Computed values

AuSiP (No. 160)
functional: r2SCAN, static, by perturbation theory
powder average of the second-order non-linear coefficient d at zero frequency: 22.66 pm/V
maximum co-polarised NLO coefficient d in the static limit: 51.06 pm/V

BaSeS2 (No. 113)
functional: r2SCAN, static, by perturbation theory
powder average of the second-order non-linear coefficient d at zero frequency: 1.39 pm/V
maximum co-polarised NLO coefficient d in the static limit: 1.90 pm/V

La3YO4F4 (No. 215)
functional: r2SCAN, static, by perturbation theory
powder average of the second-order non-linear coefficient d at zero frequency: 5.72 pm/V
maximum co-polarised NLO coefficient d in the static limit: 7.81 pm/V

BeCO3 (No. 40)
functional: r2SCAN, static, by perturbation theory
powder average of the second-order non-linear coefficient d at zero frequency: 0.85 pm/V
maximum co-polarised NLO coefficient d in the static limit: 1.20 pm/V